Simulation summary

Q: What does r2SCAN+rVV10 give for Cu2HgSiTe2Se2 [C2] (temperature: 500)?
A: The lattice thermal conductivity along the c axis at 500 K (BTE, r2SCAN) is 0.95 W/(m·K).

Task: estimate the r²SCAN result for MgIn2Te4 [I-4] (temperature: 500, grain: 20).
Answer: lattice thermal conductivity along the c axis at 500 K (BTE, r2SCAN) 2.05 W/(m·K)

Task: estimate the r²SCAN result for Ca3MgTe4 [R-3m] (temperature: 500).
Answer: lattice thermal conductivity along the c axis at 500 K (BTE, r2SCAN) 2.13 W/(m·K)